Within r2SCAN, hexagonal elemental rhodium (Rh) (space group No. 194) is found to have a formation energy per atom of 0.02 eV atom⁻¹. Within r2SCAN, cubic KPt2 (space group No. 227) is found to have a formation energy per atom of -0.28 eV atom⁻¹. monoclinic ordered Ga0.75Al0.25N (space group No. 8) was studied in r2SCAN, where its formation energy per atom equals -0.88 eV atom⁻¹. trigonal CoNiGaGe2 (space group No. 156) was studied in PBEsol, where its formation energy per atom equals -0.27 eV atom⁻¹. hexagonal KCo2Al9 (space group No. 191) was studied in r2SCAN, where its formation energy per atom equals -0.29 eV atom⁻¹. orthorhombic NiGe (space group Pnma) was studied in PBEsol, where its formation energy per atom equals -0.37 eV atom⁻¹. tetragonal ordered Mg0.5Zn0.5O (space group No. 141) was studied in r2SCAN, where its formation energy per atom equals -2.25 eV atom⁻¹. Within r²SCAN+rVV10, ScTaO4 (space group P21/c) is found to have a formation energy per atom of -3.50 eV atom⁻¹. Within r2SCAN, LuAl23B48 (space group P6/mmm) is found to have a formation energy per atom of -0.07 eV atom⁻¹. Within r2SCAN, BaYCuSe3 (space group Pnma) is found to have a formation energy per atom of -1.81 eV atom⁻¹. Within r²SCAN+rVV10, orthorhombic LiGeO2F (space group No. 62) is found to have a formation energy per atom of -2.38 eV atom⁻¹. Within r2SCAN, W2AlB4 (space group Immm) is found to have a formation energy per atom of -0.18 eV atom⁻¹. Within r2SCAN, orthorhombic Ag7Au11In2 (space group No. 25) is found to have a formation energy per atom of -0.11 eV atom⁻¹. BiCu24As7SeS31 (space group Cm) was studied in r²SCANh, where its formation energy per atom equals -0.30 eV atom⁻¹. inverse perovskite Sr3SnO was studied in r²SCAN+rVV10, where its formation energy per atom equals -1.74 eV atom⁻¹. ScTc4Ge2 (space group Pnnm) was studied in PBEsol, where its formation energy per atom equals -0.38 eV atom⁻¹. Within r2SCAN, tetragonal Nb6BiTe (space group No. 129) is found to have a formation energy per atom of -0.14 eV atom⁻¹. Within PBEsol, tetragonal LaGa5Pb (space group No. 129) is found to have a formation energy per atom of -0.34 eV atom⁻¹. Within r2SCAN, MgBeTe2 (space group I-42d) is found to have a formation energy per atom of -0.72 eV atom⁻¹. Within r²SCAN+rVV10, rhombohedral Sr2La2O5 (space group No. 166) is found to have a formation energy per atom of -3.34 eV atom⁻¹. monoclinic Fe2Al3Si3 (space group No. 14) was studied in r2SCAN, where its formation energy per atom equals -0.21 eV atom⁻¹. orthorhombic BiSbTeS2 (space group No. 62) was studied in r²SCAN+D4, where its formation energy per atom equals -0.28 eV atom⁻¹. Zn5Al18O32 (space group Cmm2) was studied in HSE06, where its formation energy per atom equals -2.87 eV atom⁻¹. Within r2SCAN, CaAg3HfTa3O12 (space group R3c) is found to have a formation energy per atom of -2.60 eV atom⁻¹.